We ran r²SCAN on the (11-24) surface of ZrAgZn (P63/mmc) and found that its surface energy is 1.50 J/m².